1. WMoSSe₃ (P2/m), substitutional Bi on the Se site (Bi_Se) (site 3 of 3), substituted fraction x = 1/12: optB86b-vdW (remark: doubtful: the moment doesn't fit the electron count, so bands are partly filled on this k-mesh) cell spin magnetic moment 0.751 μ_B, maximum local spin moment 0.138 μ_B